Simulation summary

Formula & Symmetry & Case & Method & Remark & Result \\
\hline
LaC2IO6 & C2/c & - & r²SCAN & - & vibrational free energy (50 K) 96 meV/atom; vibrational free energy (100 K) 93 meV/atom; vibrational free energy (200 K) 82 meV/atom; vibrational free energy (298 K) 63 meV/atom; vibrational free energy (600 K) -25 meV/atom; vibrational free energy (1000 K) -191 meV/atom \\
beta-CrO$_{4}$P & - & at 300 K & r²SCAN+U & - & frequency below which heat is carried (50%) 111 cm-1; frequency below which heat is carried (90%) 257 cm-1 \\
Sn3Se2S2 & C2/m & at 300 K & r²SCAN+rVV10 & - & median free path (heat carriers) 15 nm; median speed (heat carriers) 1.8 km/s; median lifetime (heat carriers) 8.3 ps \\
ScAuGe & P63mc & - & r²SCAN with spin–orbit coupling & The undoped crystal's own electrons and holes change the coefficient by 10 μV/K or more up to 10²⁰ per cm³ at 300 K, up to 10²⁰ at 600 K and up to 10²⁰ at 900 K, and the second set's often at heavier doping and lower temperature too. Those values, of which some even have their sign reversed, hang on the overlap, and on giving electrons and holes the same relaxation time. r2SCAN can close a real gap. HSE06 gives these bands no gap & undoped Seebeck coefficient (a, 300 K) 8 μV/K; undoped Seebeck coefficient (a, 600 K) 20 μV/K; undoped Seebeck coefficient (a, 900 K) 27 μV/K; undoped Seebeck coefficient (c, 300 K) -73 μV/K; undoped Seebeck coefficient (c, 600 K) -67 μV/K; undoped Seebeck coefficient (c, 900 K) -46 μV/K \\